Calculated properties

crystal; symmetry; theory; remark; result
KNiO2; C2/m; r²SCAN+U+rVV10; -; "largest atomic moment 1.02 μB; magnetisation 0.00 T; lead of parallel spins over the best other order -5 meV per magnetic atom"
Cu3O4; Pnnm; DFT (r2SCAN); -; "largest atomic moment 0.24 μB; magnetisation 0.15 T; size of the spin polarisation at Fermi level 97 %; lead of parallel spins over the best other order 12 meV per magnetic atom"
MnFe3B; Amm2; DFT (r2SCAN); -; "largest atomic moment 3.15 μB; magnetisation 0.00 T; size of the spin polarisation at Fermi level 0.0 %; lead of parallel spins over the best other order -18 meV per magnetic atom"
CsCuS2; Immm; DFT (r2SCAN); -; "largest atomic moment 0.15 μB; magnetisation 0.05 T; size of the spin polarisation at Fermi level 5 %; lead of parallel spins over the best other order 1 meV per magnetic atom"
PbMnF6; R-3m; DFT (r2SCAN); -; "largest atomic moment 2.43 μB; magnetisation 0.00 T; lead of parallel spins over the best other order -2 meV per magnetic atom"
SmFe2Co3; P6/mmm; DFT (r2SCAN); 4f moments left out; "largest atomic moment 2.83 μB; magnetisation 1.29 T; size of the spin polarisation at Fermi level 44 %; lead of parallel spins over the best other order 120 meV per magnetic atom"
CuMnO(SO4); C2/c; DFT (r2SCAN); -; "largest atomic moment 4.08 μB; magnetisation 0.51 T; size of the spin polarisation at Fermi level 100 %; lead of parallel spins over the best other order 21 meV per magnetic atom"
K2U3O9; P4mm; DFT (r2SCAN); -; "largest atomic moment 0.92 μB; magnetisation 0.00 T; lead of parallel spins over the best other order -13 meV per magnetic atom"